DFT results

1. ordered Ga0.5Al0.5Sb0.75As0.25 (space group Fmm2): PBE V/N 28 Å³ per atom